* Si-doped t-Hf0.5Zr0.5O2 (P42/nmc, 6.25% Si on cation sites), clamped to the polar phase's (001) plane at -1% biaxial strain, in its own lowest orientation, one quasi-random Hf15Zr15Si2O64 cell: DFT-LDA (remark: not checked against measurements; the tetragonal cell is distorted, and is tetragonal only on average) average ion-clamped dielectric constant ε∞ 5.21
* t-Hf0.5Zr0.5O2 (space group P42/nmc) with 6.25% Sn on cation sites and 3.12% uncompensated V_O per O site, stress-free, one quasi-random Hf15Zr15Sn2O62 cell: r²SCAN+rVV10 (remark: not checked against measurements) average ion-clamped dielectric constant ε∞ 5.08
* HfO2 in the tetragonal P42/nmc structure with Gd replacing 6.25% of the cations, charge-balanced by vacancies on 1.56% of the O sites, clamped to the polar phase's (111) plane at -2% biaxial strain, in its own lowest orientation, one quasi-random Hf30Gd2O63 cell: DFT (PBEsol) (remark: not checked against measurements; the tetragonal cell is distorted, and is tetragonal only on average) average ion-clamped dielectric constant ε∞ 5.00
* Hf0.5Zr0.5O2 in the tetragonal P42/nmc structure with Mg replacing 3.12% of the cations, charge-balanced by vacancies on 1.56% of the O sites, clamped to the polar phase's (001) plane at -1% biaxial strain, in its own lowest orientation, one quasi-random Zr16Hf15MgO63 cell: r²SCAN+rVV10 (remark: not checked against measurements) average ion-clamped dielectric constant ε∞ 4.87
* Hf0.5Zr0.5O2 in the tetragonal P42/nmc structure with Mg replacing 6.25% of the cations, charge-balanced by vacancies on 3.12% of the O sites, clamped to the polar phase's (111) plane at 0% biaxial strain, in its own lowest orientation, one quasi-random Hf15Zr15Mg2O62 cell: r²SCAN+rVV10 (remark: not checked against measurements; the tetragonal cell is distorted, and is tetragonal only on average) average ion-clamped dielectric constant ε∞ 4.78
* monoclinic (P21/c) Hf0.5Zr0.5O2 with Yb on 6.25% of the cation sites and compensating vacancies on 1.56% of the O sites, stress-free, one quasi-random Hf15Zr15Yb2O63 cell: DFT-LDA (remark: not checked against measurements) average ion-clamped dielectric constant ε∞ 5.06
* tetragonal (P42/nmc) Hf0.5Zr0.5O2 with Al on 6.25% of the cation sites, Y on 6.25% of the cation sites and compensating vacancies on 3.12% of the O sites, stress-free, one quasi-random Hf14Zr14Al2Y2O62 cell: HSE06 hybrid DFT (remark: not checked against measurements; the tetragonal cell is distorted, and is tetragonal only on average) average ion-clamped dielectric constant ε∞ 4.39
* monoclinic (P21/c) HfO2 with Sc on 12.5% of the cation sites and Nb on 12.5% of the cation sites, stress-free, one quasi-random Hf24Sc4Nb4O64 cell: r2SCAN meta-GGA (remark: not checked against measurements) average ion-clamped dielectric constant ε∞ 4.77
* HfO2 in the tetragonal P42/nmc phase with 12.5% gallium and 12.5% tantalum substitution on the cation sublattice, stress-free, one quasi-random Hf24Ga4Ta4O64 cell: r²SCAN+rVV10 (remark: not checked against measurements; the tetragonal cell is distorted, and is tetragonal only on average; the cell is held, and may deform if free) average ion-clamped dielectric constant ε∞ 4.73
* Te-doped t-HfO2 (P42/nmc, 3.12% Te on cation sites), stress-free, one quasi-random Hf31TeO64 cell: DFT (PBEsol) (remark: not checked against measurements; the tetragonal cell is distorted, and is tetragonal only on average; the cell is held, and may deform if free) average ion-clamped dielectric constant ε∞ 5.24
* aluminum–silicon co-doped tetragonal HfO2 (P42/nmc), on 6.25% and 3.12% of cation sites respectively, with 1.56% of O sites vacant as compensation, stress-free, one quasi-random Hf29Al2SiO63 cell: HSE06 hybrid DFT (remark: not checked against measurements; the tetragonal cell is distorted, and is tetragonal only on average) average ion-clamped dielectric constant ε∞ 4.28
* ZrO2 in the tetragonal P42/nmc structure with Zn replacing 3.12% of the cations, charge-balanced by vacancies on 1.56% of the O sites, clamped to the polar phase's (111) plane at -2% biaxial strain, in its own lowest orientation, one quasi-random Zr31ZnO63 cell: r2SCAN meta-GGA (remark: not checked against measurements) average ion-clamped dielectric constant ε∞ 4.99
* Y/F co-substituted tetragonal Hf0.5Zr0.5O2 of space group P42/nmc, with Y on 6.25% of cation sites and F on 3.12% of anion sites, stress-free, one quasi-random Hf15Zr15Y2O62F2 cell: DFT (PBEsol) (remark: not checked against measurements) average ion-clamped dielectric constant ε∞ 5.24
* tetragonal (P42/nmc) ZrO2 with Sc on 6.25% of the cation sites and compensating vacancies on 1.56% of the O sites, clamped to the polar phase's (111) plane at -2% biaxial strain, in its own lowest orientation, one quasi-random Zr30Sc2O63 cell: r²SCAN+rVV10 (remark: not checked against measurements) average ion-clamped dielectric constant ε∞ 5.05
* tetragonal (P42/nmc) HfO2, clamped to the polar phase's (111) plane at -1% biaxial strain, in its own lowest orientation: DFT-LDA (remark: not checked against measurements) average ion-clamped dielectric constant ε∞ 5.22
* Pca21-phase ZrO2 containing Ce on 12.5% of the cation sites, the dopants grouped on adjacent sites, stress-free, Zr28Ce4O64 cell: r²SCAN+rVV10 (remark: not checked against measurements) average ion-clamped dielectric constant ε∞ 5.30
* P21/c HfO2 with N substituting on 6.25% of anion sites, charge-balanced by O vacancies at 3.12% site concentration, stress-free, Hf32O58N4 cell: r²SCAN+rVV10 (remark: not checked against measurements) average ion-clamped dielectric constant ε∞ 4.70
* P21/c ZrO2 co-doped with 6.25% Y and 6.25% Ga on the cation sublattice, charge-compensated by vacancies on 3.12% of O sites, stress-free, one quasi-random Zr28Y2Ga2O62 cell: HSE06 hybrid DFT (remark: not checked against measurements) average ion-clamped dielectric constant ε∞ 4.36
* Hf0.5Zr0.5O2 in the tetragonal P42/nmc phase with 3.12% indium and 3.12% tantalum substitution on the cation sublattice, stress-free, one quasi-random Hf15Zr15InTaO64 cell: DFT-LDA (remark: not checked against measurements; the cell is held, and may deform if free) average ion-clamped dielectric constant ε∞ 5.41
* In-substituted m-phase Hf0.5Zr0.5O2 (P21/c) with an In cation fraction of 18.8% and a compensating O-vacancy fraction of 4.69%, stress-free, one quasi-random Hf13Zr13In6O61 cell: DFT-LDA (remark: not checked against measurements) average ion-clamped dielectric constant ε∞ 4.96
* ZrO2 (monoclinic, P21/c) with an overall Sr cation-site occupancy of 6.25%, a compensating O-site vacancy fraction of 3.12% and dopants filling in sequence consecutive cation planes parallel to the polar phase's ac plane, stress-free, Zr30Sr2O62 cell: DFT (PBEsol) (remark: not checked against measurements) average ion-clamped dielectric constant ε∞ 5.17
* tetragonal (P42/nmc) ZrO2 with Si on 12.5% of the cation sites, with the dopants filling adjacent cation planes in turn, normal to the polar phase's c axis, stress-free, Zr28Si4O64 cell: r2SCAN meta-GGA (remark: not checked against measurements; the tetragonal cell is distorted, and is tetragonal only on average) average ion-clamped dielectric constant ε∞ 4.84
* tetragonal (P42/nmc) Hf0.5Zr0.5O2 with Ti on 12.5% of the cation sites, clamped to the polar phase's (001) plane at 0% biaxial strain, in its own lowest orientation, one quasi-random Hf14Zr14Ti4O64 cell: r2SCAN meta-GGA (remark: not checked against measurements; the tetragonal cell is distorted, and is tetragonal only on average) average ion-clamped dielectric constant ε∞ 5.00
* Fe-substituted m-phase HfO2 (P21/c) with a Fe cation fraction of 12.5% and a compensating O-vacancy fraction of 3.12%, stress-free, one quasi-random Hf28Fe4O62 cell: DFT (PBEsol) (remark: not checked against measurements) average ion-clamped dielectric constant ε∞ 5.24
* monoclinic P21/c HfO2 with 12.5% of the cation sites substituted by W and 6.25% left vacant for charge compensation, stress-free, one quasi-random Hf26W4O64 cell: HSE06 hybrid DFT (remark: not checked against measurements) average ion-clamped dielectric constant ε∞ 4.34
* Sm-substituted m-phase HfO2 (P21/c) with a Sm cation fraction of 12.5% and a compensating O-vacancy fraction of 3.12%, stress-free, one quasi-random Hf28Sm4O62 cell: DFT-LDA (remark: not checked against measurements) average ion-clamped dielectric constant ε∞ 4.88
* polar orthorhombic HfO2 (space group Pca2_1) with 3.12% of the cations replaced by Gd and 1.56% of the anions replaced by F, stress-free, one quasi-random Hf31GdO63F cell: DFT (PBEsol) (remark: not checked against measurements) average ion-clamped dielectric constant ε∞ 5.09
* P21/c ZrO2 co-doped with 6.25% Gd and 3.12% Ce on the cation sublattice, charge-compensated by vacancies on 1.56% of O sites, stress-free, one quasi-random Zr29Gd2CeO63 cell: HSE06 hybrid DFT (remark: not checked against measurements) average ion-clamped dielectric constant ε∞ 4.49
* polar orthorhombic (Pca21) Hf0.5Zr0.5O2 with Ta on 3.12% of the cation sites and N on 1.56% of the anion sites, stress-free, one quasi-random Zr16Hf15TaO63N cell: r2SCAN meta-GGA (remark: not checked against measurements) average ion-clamped dielectric constant ε∞ 4.96
* tetragonal (P42/nmc) Hf0.5Zr0.5O2 with Gd on 12.5% of the cation sites, Ce on 6.25% of the cation sites and compensating vacancies on 3.12% of the O sites, stress-free, one quasi-random Hf13Zr13Gd4Ce2O62 cell: DFT (PBEsol) (remark: not checked against measurements; the tetragonal cell is distorted, and is tetragonal only on average; nearer to cubic than to tetragonal) average ion-clamped dielectric constant ε∞ 5.42
* tetragonal (P42/nmc) Hf0.5Zr0.5O2 with Ge on 3.12% of the cation sites and Ti on 3.12% of the cation sites, stress-free, one quasi-random Hf15Zr15GeTiO64 cell: DFT (PBEsol) (remark: not checked against measurements; the cell is held, and may deform if free) average ion-clamped dielectric constant ε∞ 5.38
* monoclinic (P21/c) ZrO2 with Si on 6.25% of the cation sites, with the dopants filling adjacent cation planes in turn, normal to the polar phase's c axis, stress-free, Zr30Si2O64 cell: r2SCAN meta-GGA (remark: not checked against measurements; the monoclinic phase is strongly distorted) average ion-clamped dielectric constant ε∞ 4.71